Calculated properties

* tetragonal Co1 Pt5 (P4/mmm, No. 123): GGA-PBEsol B0 275 GPa